Calculated properties

Within DFT-PBE, rhombohedral LaFeO3 (R-3c) (at 6 GPa) (remark: doubtful) is found to have an electron effective mass m* of 1.64 m₀. BiScAl2O6 (I-42m) was studied in DFT-r2SCAN, where its calculated direct band gap equals 3.195 eV. orthorhombic ScLaS3 (No. 62) was studied in PET-MAD-S 1.6 (machine-learned potential), where its V/N equals 23.0 Å^3/atom. Within DFT (LDA), protoenstatite (MgSiO3) is found to have a calculated Eg of 4.77 eV. Experiment gives MgSiO3 (enstatite, Pbca) a band gap of 8.8 eV (300 K, normal-incidence specular reflectance). monoclinic HfCl4 (No. 13) (-1% axial strain in the [100] direction) was studied in PBE+D3(BJ), where its strain energy Es equals 0.209 meV per atom and its uniaxial stress (+ tensile, − compressive) equals -0.149 GPa. Within DFT-PBEsol, Ga6AsSb5 (Pm) is found to have a mass per unit volume of 5.536 g/cm3, an average nearest-neighbor distance ⟨dNN⟩ of 2.581 Å, a lattice constant a of 7.396 Å, a b-axis length of 4.276 Å, a unit cell dimension c of 10.45 Å and a β (conventional cell) of 90.05 deg. rhombohedral SnSb2S2Te2 (No. 160) was studied in rev-vdW-DF2, where its enthalpy of formation equals -0.12 eV/atom. orthorhombic Ti2PbSrO6 (No. 25) was studied in MACE-MPA-0 (machine-learned potential) (remark: without LO-TO splitting), where its highest-frequency Γ mode without LO–TO splitting equals 744 cm-1. FeCoNi2 (Pmmm) was studied in SevenNet-0 (machine-learned potential), where its enthalpy of formation equals -0.01 eV/atom. Fe (Im-3m) was studied in DFT (LDA), where its mass per unit volume equals 8.930 g/cm3, its average nearest-neighbor distance ⟨dNN⟩ equals 2.380 Å, its lattice constant a equals 2.749 Å and its ⟨d⟩ from the Fe site to its 8 NNs equals 2.380 Å. Experiment gives Fe (Im-3m) a density of 7.874 g/cm³ (alpha) and a = 2.86 Å (α, bcc, 293 K). orthorhombic GeHf3O8 (No. 47) was studied in MACE-MPA-0 (machine-learned potential), where its V/N equals 12.1 Å^3/atom. monoclinic Ru3PbO8 (No. 12) (-3% axial strain in the [001] direction) was studied in DFT-r2SCAN, where its calculated Eg equals 0.00 eV.